DFT results

Task: estimate the r2SCAN meta-GGA result for Co2Al2Si (space group P-3m1) (-1% uniaxial strain along [0001]).
Answer: avg. transverse strain ε$_{T}$ 0.198 %

Task: estimate the r2SCAN meta-GGA result for In$_{3}$NAsSb (space group No. 156) (uniaxially strained by -0.5% along [1$\bar{1}$00]).
Answer: avg. transverse strain ε$_{T}$ 0.173 %

Task: estimate the r2SCAN meta-GGA result for BeZn3S4 (space group R3m) (+2.4% uniaxial strain along [1-100]).
Answer: avg. transverse strain ε$_{T}$ -0.649 %

Task: estimate the r2SCAN meta-GGA result for SrRuO3 (space group I4/mcm) (+2% uniaxial strain along [001]).
Answer: avg. transverse strain ε$_{T}$ -0.601 %